Calculated properties

r2SCAN run on alpha-TiAu, platinum-for-titanium substitution, substitution level 1/16 finished: substitution energy = 0.4 eV
HSE06 run on Y4PdNi (space group C2/c) finished: computed band gap = 0.0 eV
PBEsol run on HfMnO4 (space group P2/c) (remark: not the ground state) finished: transverse speed of sound in a polycrystal = 3.491 km/s, elastic Debye temperature = 538.0 K
r2SCAN run on Co2Ni (110) surface (space group I4/mmm), slab thickness = 3.4 Å finished: work function = 4.6 eV
BEEF-vdW run on Hf5N4 (100) surface (space group I4/m), slab thickness = 10.6 Å (remark: doubtful: it includes the strain energy of another functional's geometry) finished: surface energy = 2.2 J/m²
r2SCAN run on InGa3N3As (010) surface (space group Cm), slab thickness = 8.7 Å finished: ionization potential = 5.0 eV
r2SCAN run on FrLi2As (010) surface (space group Pmmn), slab thickness = 14.1 Å finished: computed smallest direct gap = 0.888 eV
PBEsol run on NiSbAs (space group Pmn21) finished: density of states within about 0.2 eV of the Fermi level = 0.411 states/eV per atom, shear modulus (Hill average) = 51.44 GPa, Young's modulus (Hill average) = 134.2 GPa, Poisson's ratio (Hill average) = 0.304, longitudinal speed of sound in a polycrystal = 4.855 km/s, transverse speed of sound in a polycrystal = 2.574 km/s
optB88-vdW run on K3HfTa2O9 (space group P-3m1) finished: density of states within about 0.4 eV of the Fermi level = 0.382 states/eV per atom
r2SCAN run on B1 InAs, phosphorus-for-arsenic substitution, substitution level 1/16 finished: density of states within about 0.4 eV of the Fermi level = 0.524 states/eV per atom
PET-OMat-S (machine-learned potential) run on MnCo4 (space group I4/m) finished: formation energy = 0.1 eV per atom
AM05 run on scheelite-type BaMoO4 (space group I41/a), Sb substituting for Mo, 1 in 8 (remark: doubtful: it includes the strain energy of another functional's geometry) finished: substitution energy = 5.9 eV
r2SCAN run on Sr4PbSe5 (space group I4/m), neutral strontium vacancy defect, supercell size: 30 atoms finished: computed widest gap near the Fermi level = 2.167 eV, computed gap between filled and empty levels = 0.207 eV
PET-OMAD-S (machine-learned potential) run on Ti15In6BiAs2 (space group Fmmm) finished: shear modulus (Hill average) = 36.80 GPa, Young's modulus (Hill average) = 99.32 GPa, highest zone-centre vibration of the computed cell = 272.6 cm⁻¹, energy of mixing from Ti5In2Bi and Ti5In2As in the I4/mmm structure = 8.292 meV/atom, Poisson's ratio (Hill average) = 0.349, longitudinal speed of sound in a polycrystal = 4.751 km/s
r2SCAN+D3(BJ)-ATM run on K2HfTaO6 (space group Fm-3m), rubidium-for-potassium substitution, substitution level 1/8 finished: density of states within about 0.4 eV of the Fermi level = 0.495 states/eV per atom
r2SCAN run on LaIrSbO6 (space group P312) (remark: doubtful: the cell's symmetry or starting geometry may have kept it from a lower structure) finished: density of states within about 0.4 eV of the Fermi level = 0.397 states/eV per atom, spin polarisation near the Fermi level = -70.36 %